Ta2Ti (P4_2/mnm) | r2SCAN | Ti 3d projected DOS at the Fermi level (states/eV per Ti atom): 1.00 | Ta 5d projected DOS at the Fermi level (states/eV per Ta atom): 0.85
CaAgIn6 (Cmmm) | r2SCAN | Ca 3d projected DOS at the Fermi level (states/eV per Ca atom): 0.34 | Ag 4d projected DOS at the Fermi level (states/eV per Ag atom): 0.042 | In 5s projected DOS at the Fermi level (states/eV per In atom): 0.097 | In 5p projected DOS at the Fermi level (states/eV per In atom): 0.31
Mg5ScY6 (Immm) | r2SCAN | Y 4d projected DOS at the Fermi level (states/eV per Y atom): 1.46 | Sc 3d projected DOS at the Fermi level (states/eV per Sc atom): 1.32
Co2NbZr (P2_1/m) | r2SCAN | Zr 4d projected DOS at the Fermi level (states/eV per Zr atom): 0.68 | Nb 4d projected DOS at the Fermi level (states/eV per Nb atom): 0.65 | Co 3d projected DOS at the Fermi level (states/eV per Co atom): 0.44
CuMg6CoO8 (P4/mmm) | r²SCAN+U | Cu 3d projected DOS at the Fermi level (states/eV per Cu atom): 0.58 | Co 3d projected DOS at the Fermi level (states/eV per Co atom): 0.015 | O 2p projected DOS at the Fermi level (states/eV per O atom): 0.043
AuPdSr2P2 (P-6m2) | r2SCAN | Sr 4d projected DOS at the Fermi level (states/eV per Sr atom): 0.088 | Pd 4d projected DOS at the Fermi level (states/eV per Pd atom): 0.22 | Au 5d projected DOS at the Fermi level (states/eV per Au atom): 0.073 | P 3p projected DOS at the Fermi level (states/eV per P atom): 0.25
CuRhSrSi2 (I-4m2) | r2SCAN | Sr 4d projected DOS at the Fermi level (states/eV per Sr atom): 0.47 | Rh 4d projected DOS at the Fermi level (states/eV per Rh atom): 0.85 | Cu 3d projected DOS at the Fermi level (states/eV per Cu atom): 0.18 | Si 3p projected DOS at the Fermi level (states/eV per Si atom): 0.47
Ag2NiMg6 (P-62m) | r2SCAN | Ni 3d projected DOS at the Fermi level (states/eV per Ni atom): 0.54 | Ag 4d projected DOS at the Fermi level (states/eV per Ag atom): 0.024
BiAgBa2O6 (Fm-3m) | r2SCAN | Ag 4d projected DOS at the Fermi level (states/eV per Ag atom): 0.78 | Ba 5d projected DOS at the Fermi level (states/eV per Ba atom): 0.004 | Bi 6s projected DOS at the Fermi level (states/eV per Bi atom): 0.014 | Bi 6p projected DOS at the Fermi level (states/eV per Bi atom): 0.084 | O 2p projected DOS at the Fermi level (states/eV per O atom): 0.25
Ni9TaGe2 (P4/mmm) | r2SCAN | Ta 5d projected DOS at the Fermi level (states/eV per Ta atom): 0.19 | Ni 3d projected DOS at the Fermi level (states/eV per Ni atom): 0.31 | Ge 4s projected DOS at the Fermi level (states/eV per Ge atom): 0.004 | Ge 4p projected DOS at the Fermi level (states/eV per Ge atom): 0.30
ZnPd2Sc3 (P4/mmm) | r2SCAN | Sc 3d projected DOS at the Fermi level (states/eV per Sc atom): 0.70 | Pd 4d projected DOS at the Fermi level (states/eV per Pd atom): 0.17 | Zn 3d projected DOS at the Fermi level (states/eV per Zn atom): 0.014
Al4Nb2Zr (I4/mmm) | r2SCAN | Zr 4d projected DOS at the Fermi level (states/eV per Zr atom): 0.45 | Nb 4d projected DOS at the Fermi level (states/eV per Nb atom): 0.32 | Al 3p projected DOS at the Fermi level (states/eV per Al atom): 0.054
TiTaB4 (Immm) | r2SCAN | Ti 3d projected DOS at the Fermi level (states/eV per Ti atom): 0.63 | Ta 5d projected DOS at the Fermi level (states/eV per Ta atom): 0.44 | B 2p projected DOS at the Fermi level (states/eV per B atom): 0.066
AgPt2Zr (I4/mmm) | r2SCAN | Zr 4d projected DOS at the Fermi level (states/eV per Zr atom): 0.69 | Pt 5d projected DOS at the Fermi level (states/eV per Pt atom): 0.11 | Ag 4d projected DOS at the Fermi level (states/eV per Ag atom): 0.058
Mg6In12Ga (R-3) | r2SCAN | In 5s projected DOS at the Fermi level (states/eV per In atom): 0.13 | In 5p projected DOS at the Fermi level (states/eV per In atom): 0.40 | Ga 4s projected DOS at the Fermi level (states/eV per Ga atom): 0.12 | Ga 4p projected DOS at the Fermi level (states/eV per Ga atom): 0.34
LaMn6Ge6 (Immm) | r2SCAN | La 5d projected DOS at the Fermi level (states/eV per La atom): 0.37 | La 4f projected DOS at the Fermi level (states/eV per La atom): 0.066 | Mn 3d projected DOS at the Fermi level (states/eV per Mn atom): 0.42 | Ge 4s projected DOS at the Fermi level (states/eV per Ge atom): 0.030 | Ge 4p projected DOS at the Fermi level (states/eV per Ge atom): 0.18
GaCu2Pt3 (Cmmm) | r2SCAN | Pt 5d projected DOS at the Fermi level (states/eV per Pt atom): 0.28 | Cu 3d projected DOS at the Fermi level (states/eV per Cu atom): 0.18 | Ga 4s projected DOS at the Fermi level (states/eV per Ga atom): 0.047 | Ga 4p projected DOS at the Fermi level (states/eV per Ga atom): 0.21
La15Ge9O (P63mc) | r2SCAN | La 5d projected DOS at the Fermi level (states/eV per La atom): 0.73 | La 4f projected DOS at the Fermi level (states/eV per La atom): 0.067 | Ge 4s projected DOS at the Fermi level (states/eV per Ge atom): 0.010 | Ge 4p projected DOS at the Fermi level (states/eV per Ge atom): 0.15 | O 2p projected DOS at the Fermi level (states/eV per O atom): 0.027
SnCuDy (P6_3mc) | r2SCAN | Dy 5d projected DOS at the Fermi level (states/eV per Dy atom): 0.21 | Cu 3d projected DOS at the Fermi level (states/eV per Cu atom): 0.037 | Sn 5s projected DOS at the Fermi level (states/eV per Sn atom): 0.002 | Sn 5p projected DOS at the Fermi level (states/eV per Sn atom): 0.071
SnPtGd (Pnma) | r2SCAN | Gd 5d projected DOS at the Fermi level (states/eV per Gd atom): 0.54 | Gd 4f projected DOS at the Fermi level (states/eV per Gd atom): 0.041 | Pt 5d projected DOS at the Fermi level (states/eV per Pt atom): 0.20 | Sn 5s projected DOS at the Fermi level (states/eV per Sn atom): 0.032 | Sn 5p projected DOS at the Fermi level (states/eV per Sn atom): 0.37
Y3AuAl3Ge2 (P-62m) | r2SCAN | Y 4d projected DOS at the Fermi level (states/eV per Y atom): 0.68 | Au 5d projected DOS at the Fermi level (states/eV per Au atom): 0.20 | Al 3p projected DOS at the Fermi level (states/eV per Al atom): 0.28 | Ge 4s projected DOS at the Fermi level (states/eV per Ge atom): 0.043 | Ge 4p projected DOS at the Fermi level (states/eV per Ge atom): 0.25
Zn2AuCu (Pmmn) | r2SCAN | Cu 3d projected DOS at the Fermi level (states/eV per Cu atom): 0.080 | Au 5d projected DOS at the Fermi level (states/eV per Au atom): 0.063 | Zn 3d projected DOS at the Fermi level (states/eV per Zn atom): 0.006
Ru2Sr2CP2 (C2/m) | r2SCAN | Sr 4d projected DOS at the Fermi level (states/eV per Sr atom): 0.47 | Ru 4d projected DOS at the Fermi level (states/eV per Ru atom): 0.79 | C 2p projected DOS at the Fermi level (states/eV per C atom): 0.28 | P 3p projected DOS at the Fermi level (states/eV per P atom): 0.31
WCe2C2 (P4_2/mnm) | r2SCAN | Ce 5d projected DOS at the Fermi level (states/eV per Ce atom): 0.39 | Ce 4f projected DOS at the Fermi level (states/eV per Ce atom): 1.68 | W 5d projected DOS at the Fermi level (states/eV per W atom): 0.45 | C 2p projected DOS at the Fermi level (states/eV per C atom): 0.075
Cu2PdY8 (C2/m) | r2SCAN | Y 4d projected DOS at the Fermi level (states/eV per Y atom): 0.89 | Pd 4d projected DOS at the Fermi level (states/eV per Pd atom): 0.33 | Cu 3d projected DOS at the Fermi level (states/eV per Cu atom): 0.073
Ca2Pd4AuGa3 (P-4m2) | r2SCAN | Ca 3d projected DOS at the Fermi level (states/eV per Ca atom): 0.30 | Pd 4d projected DOS at the Fermi level (states/eV per Pd atom): 0.17 | Au 5d projected DOS at the Fermi level (states/eV per Au atom): 0.11 | Ga 4s projected DOS at the Fermi level (states/eV per Ga atom): 0.081 | Ga 4p projected DOS at the Fermi level (states/eV per Ga atom): 0.49
YNb2Si2 (I4/mmm) | r2SCAN | Y 4d projected DOS at the Fermi level (states/eV per Y atom): 0.50 | Nb 4d projected DOS at the Fermi level (states/eV per Nb atom): 0.45 | Si 3p projected DOS at the Fermi level (states/eV per Si atom): 0.069
AgCu3Se3 (R-3) | r2SCAN | Ag 4d projected DOS at the Fermi level (states/eV per Ag atom): 0.18 | Cu 3d projected DOS at the Fermi level (states/eV per Cu atom): 0.52 | Se 4p projected DOS at the Fermi level (states/eV per Se atom): 0.87
RhLa (Cmcm) | r2SCAN | La 5d projected DOS at the Fermi level (states/eV per La atom): 0.31 | La 4f projected DOS at the Fermi level (states/eV per La atom): 0.031 | Rh 4d projected DOS at the Fermi level (states/eV per Rh atom): 0.16
TiYGe (I4/mmm) | r2SCAN | Y 4d projected DOS at the Fermi level (states/eV per Y atom): 0.44 | Ti 3d projected DOS at the Fermi level (states/eV per Ti atom): 0.69 | Ge 4s projected DOS at the Fermi level (states/eV per Ge atom): 0.004 | Ge 4p projected DOS at the Fermi level (states/eV per Ge atom): 0.083
Pt3Pd2Ni4 (C2/m) | r2SCAN | Ni 3d projected DOS at the Fermi level (states/eV per Ni atom): 1.44 | Pd 4d projected DOS at the Fermi level (states/eV per Pd atom): 0.65 | Pt 5d projected DOS at the Fermi level (states/eV per Pt atom): 0.72
Bi4Ca12N3Se (Im-3m) | r²SCAN+rVV10 | Ca 3d projected DOS at the Fermi level (states/eV per Ca atom): 0.19 | Bi 6s projected DOS at the Fermi level (states/eV per Bi atom): 0.026 | Bi 6p projected DOS at the Fermi level (states/eV per Bi atom): 0.025 | N 2p projected DOS at the Fermi level (states/eV per N atom): 0.006 | Se 4p projected DOS at the Fermi level (states/eV per Se atom): 0.002